Calculated properties

Task: estimate the r²SCAN+rVV10 result for C$_{14}$H$_{10}$CuN$_{4}$O$_{6}$S$_{2}$ [P$\bar{1}$].
Answer: electron density of states mass 19 m_e, effective density of conduction states at 300 K 2.1e+21 per cm³, distance to the next conduction band of its spin 0.45 eV, hole mass 6.6 m_e, hole density of states mass 7.8 m_e and effective density of valence states at 300 K 5.4e+20 per cm³

Q: What does r²SCAN+rVV10 give for CsDyS2 [P63/mmc]?
A: The electron density of states mass is 1.2 m_e, the effective density of conduction states at 300 K is 3.1e+19 per cm³, the distance to the next conduction band is 0.34 eV, the hole mass is 1.2 m_e, the hole density of states mass is 3.7 m_e and the effective density of valence states at 300 K is 1.8e+20 per cm³.

Q: What does r²SCAN+rVV10 give for Cs4 Er1 La3 S8 [R$\bar{3}$m]?
A: The electron density of states mass is 0.85 m_e, the effective density of conduction states at 300 K is 2e+19 per cm³, the distance to the next conduction band is 0.02 eV, the hole mass is 1.5 m_e, the hole density of states mass is 3.2 m_e and the effective density of valence states at 300 K is 1.4e+20 per cm³.

Q: What does DFT (r2SCAN) give for In1 Ir1 O6 Ti1 [P4$_{2}$nm]?
A: The electron density of states mass is 2.2 m_e, the effective density of conduction states at 300 K is 8.1e+19 per cm³, the distance to the next conduction band of its spin is 0.04 eV, the hole mass is 3.9 m_e, the hole density of states mass is 5.1 m_e and the effective density of valence states at 300 K is 2.9e+20 per cm³.

Task: estimate the r²SCAN+U+rVV10 result for Cl8 Fe1 K6 [Immm].
Answer: electron density of states mass 8.2 m_e, effective density of conduction states at 300 K 5.9e+20 per cm³, distance to the next conduction band of its spin 0.21 eV, distance to the conduction bottom of the other spin 0.60 eV, hole density of states mass 9.1 m_e and effective density of valence states at 300 K 6.9e+20 per cm³

Task: estimate the r²SCAN+rVV10 result for Rb3PrAc2S6 [C2/m].
Answer: electron density of states mass 1.1 m_e, effective density of conduction states at 300 K 3e+19 per cm³, distance to the next conduction band 0.39 eV, hole mass 2.5 m_e, hole density of states mass 3.1 m_e and effective density of valence states at 300 K 1.4e+20 per cm³

Q: What does r²SCAN+rVV10 give for Br5 Ce1 Y1 [P2$_{1}$/m]?
A: The electron density of states mass is 8.4 m_e, the effective density of conduction states at 300 K is 6.2e+20 per cm³, the distance to the next conduction band of its spin is 0.01 eV, the distance to the conduction bottom of the other spin is 0.15 eV, the hole mass is 5.3 m_e and the hole density of states mass is 5.3 m_e.

Q: What does DFT (r2SCAN) give for kotoite (magnesium orthoborate)?
A: The electron density of states mass is 0.46 m_e, the effective density of conduction states at 300 K is 7.8e+18 per cm³, the distance to the next conduction band is 0.88 eV, the hole mass is 4.7 m_e, the hole density of states mass is 8.0 m_e and the effective density of valence states at 300 K is 5.6e+20 per cm³.